Compound & Case & Functional & Remark & Result \\
\hline
CH$_3$C(O)$_2$CHCO* → CH$_3$C(CH)(O)O* + CO* on Ir(100) & - & harmonic transition-state theory on RPBE//rev-vdW-DF2 & - & log10 of the forward rate constant in s⁻¹ at 200 °C 9.7; log10 of the forward rate constant in s⁻¹ at 300 °C 10.5; log10 of the forward rate constant in s⁻¹ at 400 °C 11.1; 300 °C reverse rate constant per site at unit coverages, log10(k/s⁻¹) 0.3 \\
dissociation of adsorbed Si$_3$H$_8$ into adsorbed SiH$_3$SiH$_2$SiH$_2$ and H on Cl-covered, Si-terminated tetragonal MoSi$_2$(112) (8.1 Cl nm⁻²) & surface cell area 1.24 nm² & harmonic transition-state theory on RPBE//rev-vdW-DF2 & the surface itself rearranges; the layer has a lower arrangement that the search missed; the layer rearranges into a higher form than its reference, and a lower one may exist; may include a further rebuilding of the surface; the reactant is unbound in this method, so this means little & log10 of the forward rate constant in s⁻¹ at 200 °C -9.1; log10 of the forward rate constant in s⁻¹ at 300 °C -5.3; log10 of the forward rate constant in s⁻¹ at 400 °C -2.7 \\